Calculated properties

ordered ZnS0.25Se0.25Te0.5 in I-42m by PET-MAD-S 1.6 (machine-learned potential) → volume 24.7 Å^3/atom
Ag2ZnSnTe4 in I-4, under biaxial strain of +2.25% in the (001) plane, other dimensions fixed by HSE06 hybrid DFT → theoretical band gap E_g 0.82 eV
La2GaSi3 in Pmm2, using the Sr2GaSi3 cell parameters by rev-vdW-DF2 → D(E) averaged from about 0.2 eV below to about 0.2 eV above E_F 0.608 states/eV per atom
Rb2NbMnF6 in Fm-3m by HSE06 hybrid DFT → largest single-site spin moment (m_max) 4.454 μB
Ti2SiC in P4/mmm, +1% axial strain along [100] at fixed cross-section by HSE06 hybrid DFT → wavenumber of the lowest-lying optical phonon at the Brillouin zone centre (negative if imaginary) -95.58 cm-1
MoRu4Co in R3, -0.8% biaxial strain in the (0001) plane by PET-OMat-S (machine-learned potential) → ΔE vs. the undeformed cell 3.057 meV atom⁻¹, mean in-plane stress σ_∥ (positive = tensile) -4.577 GPa
LaPt2ZnSi2 in P-3m1 by HISS → D(E) averaged from about 0.2 eV below to about 0.2 eV above E_F 0.344 states/eV per atom
SrHg2Ga2 in I4/mmm by r2SCAN meta-GGA → D(E) averaged from about 0.2 eV below to about 0.2 eV above E_F 0.353 states/eV per atom
BaCuGaSi2 in I-4m2 by vdW-DF3-opt1 → D(E) averaged from about 0.2 eV below to about 0.2 eV above E_F 0.222 states/eV per atom
NbPtIn in F-43m by PBE0 → theoretical direct gap E_g,dir 1.647 eV
Ga5P4As in R3m by MS0 → volume 20.8 Å^3/atom
Au2Al in Fm-3m by r2SCAN meta-GGA (remark: without LO-TO splitting) → highest optical phonon frequency at Γ 272 cm-1
RhPt2Mg3 in P4/mmm by optB88-vdW → D(E) averaged from about 0.2 eV below to about 0.2 eV above E_F 0.284 states/eV per atom
RbBaHgAs in F-43m by TASK → effective mass of electrons 0.23 mₑ
Hf5ZrO6 in P-6, +1.5% shear deformation between [1-100] and [0001] by SevenNet-0 (machine-learned potential) → ΔE vs. the undeformed cell 0.806 meV atom⁻¹, τ_shear 1.374 GPa
YBiO4 in P2/c by GGA-PBEsol → volume 13.0 Å^3/atom